[hybrid DFT (HSE06)] Ru₂TaHf₃ in P4/mmm, #123, sodium atom occupying a hafnium lattice site (13-fold site), 1 out of 12 (remark: doubtful: this method may have relaxed the cell to another structure than the given one): density of states N(E) averaged over approximately EF ± 0.4 eV = 0.249 states/eV per atom
[rMS-RPBEl] AlTa in I4₁/amd, #141, germanium atom occupying an aluminum lattice site, 1 out of 18: density of states N(E) averaged over approximately EF ± 0.4 eV = 0.583 states/eV per atom
[r²SCAN+SOC] RhIrMoW in Pmmm, #47, neutral tungsten vacancy, 32 atoms/cell: density of states N(E) averaged over approximately EF ± 0.4 eV = 0.655 states/eV per atom
[DFT-PBEsol] Co2NiCu3 in P3m1, Fe substituting for Cu (site 1 of 6), 5.56% Fe: density of states N(E) averaged over approximately EF ± 0.4 eV = 0.892 states/eV per atom, maximum local spin moment = 2.663 Bohr magnetons
[DFT-PBEsol] Zr₅C₃N₂ in R-3m, #166, neutral nitrogen vacancy, 40 atoms/cell: density of states N(E) averaged over approximately EF ± 0.4 eV = 0.230 states/eV per atom
[DFT (r2SCAN)] Sc5Pb3 in P63/mcm: density of states N(E) averaged over approximately EF ± 0.4 eV = 0.680 states/eV per atom
[DFT-PBEsol] AlAg₇ in P4/mmm, #123, nickel atom occupying an aluminum lattice site, 1 out of 4: density of states N(E) averaged over approximately EF ± 0.4 eV = 0.345 states/eV per atom
[optB88-vdW] Hf₆CN₂ in P-31m, #162, neutral nitrogen vacancy, 27 atoms/cell: density of states N(E) averaged over approximately EF ± 0.4 eV = 0.743 states/eV per atom
[DFT-PBEsol] Ge₅Si₃C₆ in Cm, #8 (remark: doubtful: it relaxed to a cell whose proportions differ from the given one's by over 8%): density of states N(E) averaged over approximately EF ± 0.4 eV = 0.115 states/eV per atom
[AM05] SnMnSb₂O₈ in Cmmm, #65, neutral antimony vacancy, 24 atoms/cell (remark: not the ground state): density of states N(E) averaged over approximately EF ± 0.4 eV = 0.273 states/eV per atom, spin polarization near the Fermi level = 71.88 %, total magnetic moment per cell = 4.982 Bohr magnetons, maximum local spin moment = 2.554 Bohr magnetons
[DFT (r2SCAN)] IrRu₅Nb₄ in P-1, #2, neutral niobium vacancy (9-fold site), 30 atoms/cell: density of states N(E) averaged over approximately EF ± 0.4 eV = 0.701 states/eV per atom
[DFT (r2SCAN)] NiPt₄Fe₄Mn in P4mm, #99, gold atom occupying a platinum lattice site (site 3 of 4), x_Au = 6.25% (remark: not the ground state): density of states N(E) averaged over approximately EF ± 0.4 eV = 0.594 states/eV per atom, spin polarization near the Fermi level = -54.94 %, total magnetic moment per cell = 74.89 Bohr magnetons, maximum local spin moment = 3.887 Bohr magnetons
[r²SCAN+rVV10] MoOI₄ in I4/m, #87: density of states N(E) averaged over approximately EF ± 0.4 eV = 0.498 states/eV per atom
[hybrid DFT (HSE06)] Mg2YAu in F-43m, neutral Mg-on-Y antisite, 32-atom cell: density of states N(E) averaged over approximately EF ± 0.4 eV = 0.395 states/eV per atom
[GAM] Zr8C4O3 in C2/m, neutral H interstitial, 30-atom cell: density of states N(E) averaged over approximately EF ± 0.4 eV = 0.347 states/eV per atom
[r²SCAN+rVV10] Co₃SrB₂ in P6/mmm, #191, neutral cobalt vacancy, 36 atoms/cell: density of states N(E) averaged over approximately EF ± 0.4 eV = 0.411 states/eV per atom